Q: What does DFT (LDA) give for perovskite GdScO3 ((111) film at 0% biaxial strain, space group Pnma, pseudocubic axes a ≤ b ≤ c) (remark: not checked against measurements; functionals give different space groups)?
A: The lattice constant a is 3.867 Å, the lattice constant b is 3.942 Å, the lattice constant c is 3.942 Å, the volume per formula unit is 60.09 Å³, the mean bond angle at the anions that join octahedra is 141.3 degrees and the largest deviation of a cell angle from 90° is 1.1 degrees.

Task: estimate the PBEsol with a finer k-mesh on r2SCAN+rVV10 geometries result for a shorted metal-ferroelectric-metal structure of Pca2_1 ZrO$_{2}$(001) with Ti-terminated TiN(111) as top and bottom electrodes (8 cation planes thick, rock-salt TiN strained to fit the film, abrupt single-domain model, polarization counted from cubic fluorite, with 1/2 N added for each outermost cation at its top interface, at the top electrode) (remark: the same calculation in r2SCAN+rVV10 missed its lab check; a band edge is near the Fermi level in r2SCAN+rVV10, so carriers may spill into the film; electrons in the film probably pin an interface's barrier; includes any change in the interface's bonding).
Answer: change in the electron barrier on polarization switching (pointing away from the electrode minus toward it) 0.37 eV

Q: What does PBEsol on HSE06 geometries give for Al on Hf's site next to Ti on Hf's site in HfZrO4 (space group Pc) (polar orthorhombic phase, Hf and Zr in alternate (001) planes, charge -2, spin 1/2, about C1 symmetry, nucleus: Ti with 6 O at 1.98 to 2.19 Å, part of the defect and with the most spin)?
A: The net spin on the atom (in its Voronoi cell) is 0.797 electrons.

Q: What does RPBE on rescaled r2SCAN geometries give for mode I cleavage on (111) in orthorhombic TiSi$_{2}$ (space group Fddd) (C54 cell with b < a < c, bulk interplanar distance d = 0.93 Å at the cut, Si top layer on both cleavage surfaces) (remark: not checked against measurements; may be of another magnetic state)?
A: The rigid work of separation (both faces together, unrelaxed) is 3.83 J/m² and the peak traction (in rigid separation, estimated at r2SCAN's peak opening) is 26.5 GPa.

Task: estimate the result of a collision-limit estimate on r2SCAN-D4//PBE0-D3(BJ) for the gas-phase reaction [GaH2Me]2 → 2 GaH2Me (remark: not checked against measurements).
Answer: log10 of an upper bound on the high-pressure rate constant in s⁻¹ (200 °C) 6.0, log10 of an upper bound on the high-pressure rate constant in s⁻¹ (300 °C) 8.2 and log10 of an upper bound on the high-pressure rate constant in s⁻¹ (400 °C) 9.7

Task: estimate the DFT (r2SCAN) result for a Zn atom (bonded to 6 O; to 5 O without the defect; 2.54 Å from the defect) at interstitial H (charge -1; as a hydroxyl; nearest metals Zn at 2.5 Å, Zn at 2.5 Å, Zn at 2.7 Å, Ga at 2.8 Å and In at 3.1 Å) in amorphous InGaZnO_x (In/Ga/Zn molar ratio 1/1/2) (remark: not checked against measurements; a learned potential made the glass; it may ionize in a larger cell; metals trap two of the electrons, and in HSE06 such forms are almost never as stable as charge +1; includes a lasting rearrangement of the glass; without the cell's charged background, about 0.2 eV higher per unit of positive charge; with the core hole its sign may differ).
Answer: initial-state Zn 1s binding-energy shift (relative to its element's mean in the defect-free film) 0.02 eV and initial-state Zn 1s binding-energy shift (relative to the same atom without the defect) -0.39 eV

Task: estimate the PBEsol on HSE06 geometries result for the Nb–F complex (Nb$_{Hf}$–F$_{i}$) in monoclinic HfO$_{2}$ (space group P2$_{1}$/c) (charge -2, spin 1, about C1 symmetry, nucleus: O with 2 Hf at 2.00 to 2.01 Å and 1 Nb at 2.09 Å, 2.09 Å from the atom with the most spin) (remark: the sign means little, as η is near 1).
Answer: quadrupole coupling eQVzz/h of ¹⁷O 1.72 MHz

Q: What does ωB97X-D3(BJ) give for the reactant complex of the gas-phase protolysis HfCl4 + PH3 → Hf(PH2)Cl3 + HCl (singlet)?
A: The Hf-Cl distance (bond that the reaction breaks) is 2.35 Å, the Hf-Cl Mayer bond order (bond that the reaction breaks) is 1.07, the H-P distance (bond that the reaction breaks) is 1.41 Å, the H-P Mayer bond order (bond that the reaction breaks) is 0.96, the Hf-P distance (bond that the reaction forms) is 2.79 Å and the Hf-P Mayer bond order (bond that the reaction forms) is 0.45.

Q: What does r2SCAN on HSE06 geometries give for the C–F complex (C$_{Al}$–F$_{O}$) in α-Al$_{2}$O$_{3}$ (space group R$\bar{3}$c) (charge +3, spin 1/2, about C1 symmetry, nucleus: C with 3 O at 1.29 to 1.30 Å, part of the defect, 2.85 Å from the atom with the most spin)?
A: The net spin on the atom (in its Voronoi cell) is 0.000 electrons.

Q: What does harmonic transition-state theory on rev-vdW-DF2 give for cleavage of SiH$_{2}$Cl$_{2}$* into SiHCl$_{2}$* and H* on NiSi(111) with Ni/Si termination and 1.9 preadsorbed Cp per nm² (A = 1.54 nm²) (remark: this method missed its lab check on clean surfaces' barriers; an adsorbed state may be short-lived; getting through the layer probably has a higher barrier; no saddle, as the path falls straight to the products)?
A: The log10 of the forward rate constant in s⁻¹ (200 °C) is 12.0, the log10 of the forward rate constant in s⁻¹ (300 °C) is 11.9 and the log10 of the forward rate constant in s⁻¹ (400 °C) is 11.7.

Task: estimate the hybrid DFT (HSE06) result for a Rh-for-Ga substitution (Rh$_{Ga}$) in GaP (spin-polarized, total moment 3 μB at charge state -1 and 2 μB at charge state -2) (remark: such values missed their lab check).
Answer: emission width at 0 K (electron capture at charge -1) 0.14 eV and emission width at 0 K (hole capture at charge -2) 0.15 eV

Task: estimate the PBEsol on r2SCAN+rVV10 geometries result for rs-SrO (16-f.u. supercell, 1 Sr replaced with Be) (space group R3m, zero stress, pseudocubic axes with a ≤ b ≤ c) (remark: not checked against measurements).
Answer: mean Born effective charge of Sr along a 2.43 e, mean Born effective charge of Sr along b 2.43 e, mean Born effective charge of Sr along c 2.43 e, mean Born effective charge of Be along a 1.64 e, mean Born effective charge of Be along b 1.64 e and mean Born effective charge of Be along c 1.64 e